Task: estimate the r2SCAN with HSE06 band edges result for a lithium-for-calcium substitution in double perovskite Ca2ScSbO6 (Δμ at the growth limit of lowest defect ΔHf) (remark: further charges may be stable).
Answer: formation energy with Fermi level at valence band top (charge +1) 2.13 eV, formation energy with Fermi level at valence band top (charge 0) 1.95 eV and formation energy with Fermi level at valence band top (charge -1) 3.09 eV